Simulation summary

- β-Ga2O3 (C2/m, No. 12), O site, CN = 3, incl. 2 Ga_tet: hybrid DFT (HSE06) d(O–Ga) for the 2 closest Ga atoms 1.84 angstrom, O–Ga bond-stretching force constant (2 nearest Ga neighbours) 12.7 eV/Å², d(O–Ga) for the 3rd nearest Ga atom 1.94 angstrom, spring constant for stretching between oxygen and the 3rd closest gallium atom 5.4 eV/Å²
- rhombohedral GaInZnO4 (R3m, No. 160), ordered structural model, O site with 1 Ga and 3 Zn nearest neighbors: DFT-PBEsol d(O–Ga) to the closest Ga atom 1.97 angstrom, O–Ga stretching force constant for the nearest Ga atom 4.8 eV/Å², d(O–Zn) for the 3 closest Zn atoms 2.00 angstrom, O–Zn bond-stretching force constant (3 nearest Zn neighbours) 4.7 eV/Å²